CoPt2Cu2 in P-3m1
functional: PBEsol+SOC
net moment: 0.41 μB per atom